DFT results

At the scalar-relativistic r2SCAN level, a neutral S atom interacting with a neutral Rb atom in vacuum (positive sign corresponds to δ+ on Rb, lowest electronic state obtained) shows an electric dipole moment μ(r = 0.2 Å) of -1.88 D, an electric dipole moment μ(r = 0.25 Å) of -1.36 D, an electric dipole moment μ(r = 0.3 Å) of -2.16 D, an electric dipole moment μ(r = 0.35 Å) of -0.63 D, an electric dipole moment μ(r = 0.4 Å) of -0.41 D and an electric dipole moment μ(r = 0.45 Å) of -0.57 D.
At the r2SCAN+rVV10 level, the etch step (*O)3SiF + H(g) → (*O)2SiHF + *O• (H• breaking the Si-O back bond, from the Si side) on α-cristobalite SiO₂(101) with a surface fluorine density of 4.9 nm⁻² (1.63 nm² supercell) (remark: the saddle may be that of another motion) shows a difference in outward supercell dipole between the transition state and the starting surface (TS minus surface) of 0.03 e Å.
According to DFT (r2SCAN), C (Fd-3m) ((111)[11-2] shear with a fixed superimposed hydrostatic pressure of 8 GPa, other stresses relaxed to their hydrostatic values, stress and strain in excess of the hydrostatic preload) (remark: on a k-mesh that may miss the band edges) has a calculated energy gap E_g at a shearing strain of 33.2% of 0.00 eV and a calculated energy gap E_g at a shearing strain of 34.1% of 0.00 eV.
According to DFT (r2SCAN), wurtzite Al0.75Sc0.25N with Ga on 8.33% of the cation sites ((0001) film at +3% biaxial strain, one quasi-random Al32Sc12Ga4N48 cell, uniform polarization reversal through the layered hexagonal structure) (remark: the same calculation in r2SCAN+rVV10 missed its lab check; real films switch at far lower fields) has an ideal coercive field from the steepest point of the switching energy profile, forward of 16.2 MV/cm and an intrinsic switching field from the maximum slope of the energy path, backward of 15.5 MV/cm.
According to transition-state theory on HSE06-D3(BJ)//r2SCAN+rVV10, the reaction O-H* + PH2(tBu) → O-PH(tBu)* + H2 (PH2(tBu) = (tert-butyl)phosphine) on a-HfO₂ (6.7 OH/nm²) (1.19 nm² supercell, gas pressure 10 Pa) (remark: r2SCAN+rVV10 missed its lab check on sticking probabilities; one patch of a glass that a learned potential made; other bonds change too; with estimated vibrations) has a log₁₀ of the net reaction rate per surface site (s⁻¹) at 150 °C, side reactions ignored of -14.2, a log₁₀ of the net reaction rate per surface site (s⁻¹) at 250 °C, side reactions ignored of -11.1, a log₁₀ of the net reaction rate per surface site (s⁻¹) at 350 °C, side reactions ignored of -9.5 and a log₁₀ of the net reaction rate per surface site (s⁻¹) at 450 °C, side reactions ignored of -8.3.
At the ωB97M-V/SMD//B3LYP-D4 level, the aqueous cleavage of the Ga-O bond of Ga(OH)2(H2O)-OIn(OH)2(H2O) (a cluster model of an oxide of In, Ga, Zn or Sn, such as IGZO or ITO) by oxalic acid (microsolvated by 3 extra waters, 1 mol/L etchant, metal binds the entering ligand first) (remark: this method missed its lab check; includes the metal's uptake of water; the metal may hold too few waters; forms with a further bridge, which can be much lower, were left out) shows a Gibbs free energy of the product complex relative to the separated reactants at 25 °C of -28.3 kJ/mol.
At the B2GP-PLYP-D3(BJ)//ωB97X-D3(BJ) level, the gas-phase dissociative electron attachment e⁻ + Ti(NHMe)(OMe)3 → Ti(NHMe)(OMe)2 + OCH3⁻ (remark: not checked against measurements) shows a thermodynamic energy threshold E_thr at 0 K of 2.72 eV.
At the scalar-relativistic r2SCAN level, a neutral Ar atom interacting with a neutral Mo atom in vacuum (lowest potential curve found, separated-atom asymptote set to zero) (remark: not checked against measurements) shows an interaction energy ΔE_int at 0.25 Å of 8149.7 eV, an interaction energy ΔE_int at 0.3 Å of 5380.5 eV, an interaction energy ΔE_int at 0.35 Å of 3753.9 eV, an interaction energy ΔE_int at 0.4 Å of 2620.4 eV, an interaction energy ΔE_int at 0.45 Å of 1868.8 eV and an interaction energy ΔE_int at 0.5 Å of 1375.6 eV.